Computed values

Compound, Symmetry, Functional, Remark, Result, experiment
Cs6RbS3, R-3, PBE, -, mean atomic volume 49.8 A^3/atom, -
ZrFe2Co4P4, Amm2, r²SCAN, -, formation enthalpy -0.63 eV atom⁻¹, -
TlHg4F5, Cm, PBE, -, mean atomic volume 21.8 A^3/atom, -
Li4CrN3, Ibca, r²SCAN, -, calculated bandgap 0.00 eV, -
AgMg2AlS4, I-4, r²SCAN, -, magnetic moment per atom 0.00 μB/atom, -
MnVF8, C2/m, r²SCAN+U+rVV10, -, mean atomic volume 11.8 A^3/atom, -
Na2WTcO6, P21/c, r²SCAN+rVV10, -, mean atomic volume 11.2 A^3/atom, -
K2Ag2SiTe4, P2/c, HSE06, -, calculated bandgap 1.91 eV, -
TaOsSi, Pnma, r²SCAN, -, formation enthalpy -0.61 eV atom⁻¹, -
CoPdF6, R-3, r²SCAN, -, maximum local magnetic moment 2.69 Bohr magnetons; saturation magnetization 0.36 T; energy gain of the FM state over the most stable alternative spin configuration 9 meV per magnetic atom, -
K3NaS2, Ibam, r²SCAN, -, crystallographic density Dx 1.83 g/cm³; cohesive energy Ec 2.83 eV atom⁻¹, -
Na3H(OH)2, Cccm, PBE, -, modulus of rigidity 9.3 GPa; Young's modulus E 24 GPa, -
NaAlO2, I-42d, r²SCAN, -, mean atomic volume 12.1 A^3/atom, -
potassium arsenite (KAsO2), Pbcm, DD-r²SCANH with spin-orbit coupling, -, Eg^dir − Eg (DD-r2SCANH) 0.08 eV, -
LiInH4, I-4, r²SCAN, -, magnetic moment per atom 0.00 μB/atom, -
U9Si2C8, I4/mmm, PBE, -, magnetic moment per atom 0.08 μB/atom, -
Ta2Be17, R-3m, r²SCAN, -, crystallographic density Dx 5.14 g/cm³; energy relative to competing phases -26 meV atom⁻¹; cohesive energy Ec 4.43 eV atom⁻¹; total density of states (TDOS) at EF 0.19 per eV per atom, density 5.041 g/cm³ (X-ray density)
K2NaOsO6, Fmm2, HSE06, -, "calculated smallest direct band-gap energy Eg,dir 2.73 eV; crystallographic density Dx 4.32 g/cm³", -
KCdAu3(CN)6, C2, "PBEsol, on the structure from r²SCAN, of the electrons alone", -, n (PBEsol) 1.840; optical birefringence from the PBEsol functional 0.208, -
Mn2CrTi2N5, R3m, r²SCAN+rVV10, -, formation enthalpy -1.21 eV atom⁻¹, -
Cs4CuNi3O8, Amm2, r²SCAN, -, mean atomic volume 21.9 A^3/atom, -
SrCaSi2N4, Pc, PBE0, -, electronic band gap at the PBE0 level 5.56 eV, -
NaSr2Fe2O6, I4/mmm, r²SCAN, the magnetic order is undecided, maximum local magnetic moment 3.30 Bohr magnetons; saturation magnetization 0.00 T; modulus of the electron spin polarization P(EF) 0.0 %, -
NaLiS, P213, HSE06, -, "calculated smallest direct band-gap energy Eg,dir 3.92 eV", -